Computed values

Q: What does HSE06 hybrid DFT give for the (100) CaCuAl surface (Pnma, orthorhombic) (14.0 Å thick layer)?
A: The density of electronic states g(E) within roughly 0.2 eV on either side of the Fermi level is 0.328 states/eV per atom.

Q: What does DFT (PBEsol) give for the (110) surface of Zr4CrZn3 (P4/mmm) (9.3 Å film)?
A: The specific surface energy is 1.9 J m⁻².

Task: estimate the HSE06 hybrid DFT result for Pb substituting for Sn (site 3 of 4) in MgLa2Sn9 (P4/mmm) (1 in 18) (remark: doubtful: it includes the strain energy of another functional's geometry).
Answer: substitution energy 0.1 eV

Q: What does rVV10 give for the neutral S vacancy (V_S) (site 4 of 7) in Mo3Re2S7Te3 (Cm, monoclinic) (30-atom cell, chemical potentials of the pure elements)?
A: The E_form is 2.2 eV.